formula & case & functional & remark & Hf 4f7/2 chemical shift referenced to the substrate's own Hf 4f7/2 line [eV] \\
\hline
monoclinic HfO$_{2}$(001) after fluorination, with 7.6 F atoms/nm² in bridge sites & surface Hf atom (bonded to 4 O and 2 F, and to N of the adsorbate; 1.0 Å below the adsorbate-free surface's top heavy atom) beside intact adsorbed aniline, coverage 0.95 × 10¹⁴ cm⁻² & PBEsol ΔSCF on r2SCAN+rVV10 geometries & its lab check passed, but had no case like this; one of several forms of this termination; the surface is metastable, as it has a lower form; less sure for a transition metal in a compound & -0.03 \\